Rb₄CaBr₆(011̄2) [R3̄c, no. 167], terminated by a half layer of Rb over Br by r2SCAN+rVV10 => tensile surface stress averaged over directions 0.1 N/m
Ba₃BiO₆(010) [P2₁/c, no. 14], terminated by O over O and BaO by r2SCAN => tensile surface stress averaged over directions 0.1 N/m
monoclinic GaAlO3 [C2/m], (100) surface, ending in O over AlO by r2SCAN => tensile surface stress averaged over directions 2.9 N/m
CuAgZn2 [P4/mmm], (001) surface, ending in half a plane of Ag over Zn by r2SCAN => tensile surface stress averaged over directions 0.6 N/m
Hg₂ZnO₃(100) [Cmc2₁, no. 36], terminated by Hg over O by r2SCAN => tensile surface stress averaged over directions -1.2 N/m
Sc₃NiC₄(112) [Immm, no. 71], terminated by C over Sc by r2SCAN => tensile surface stress averaged over directions 0.8 N/m
FeTe₂ (iron ditelluride) [Pa3̄, no. 205], (111) surface, terminated by 3 Te over Te by r2SCAN => tensile surface stress averaged over directions 1.0 N/m
TaW [Cmmm], (010) surface, ending in TaW over TaW by r2SCAN => tensile surface stress averaged over directions 3.5 N/m
CaBi₂O₆(001) [P4₂/mnm, no. 136], terminated by a half layer of CaO₂ over Bi by r2SCAN => tensile surface stress averaged over directions -0.5 N/m
shandite-type Pd₃Tl₂S₂(101̄1), terminated by a half layer of PdTl over S by r2SCAN => tensile surface stress averaged over directions 0.7 N/m
Sc₄CON₂(100) [I4/mmm, no. 139], terminated by Sc₄CON₂ over Sc₄CON₂ by r2SCAN => tensile surface stress averaged over directions 2.9 N/m
Cs₂P₃(001) [Fmmm, no. 69], terminated by a half layer of Cs over P by r2SCAN+rVV10 (remark: The ionisation energy lies outside the usual range, so it may be wrong) => tensile surface stress averaged over directions 0.0 N/m